- Ac₂MgSnO₆ (R3̄, No. 148): r2SCAN ΔEf -3.07 eV atom⁻¹
- Pb₂ThO₄ (P3̄m1, No. 164): HSE06 ΔEf -2.27 eV atom⁻¹
- NaAlH₄ (I4₁/a, No. 88): r2SCAN ΔEf -0.21 eV atom⁻¹ [experiment: formation enthalpy = -27 kcal/mol (298 K)]
- Cs₂NbOBr₅ (I4mm, No. 107): r2SCAN+rVV10 ΔEf -1.81 eV atom⁻¹
- HfB₁₂ (Fm3̄m, No. 225): r2SCAN ΔEf -0.20 eV atom⁻¹
- CrOCl (Pmmn, No. 59): r2SCAN+U+rVV10 ΔEf -1.94 eV atom⁻¹ [experiment: formation enthalpy = -566.47 kJ/mol (298 K)]
- BaZn4As3 (P4/mmm), no spin: r2SCAN ΔEf -0.47 eV atom⁻¹
- LiCaScN₂ (Cmc2₁, No. 36): r2SCAN+rVV10 ΔEf -1.24 eV atom⁻¹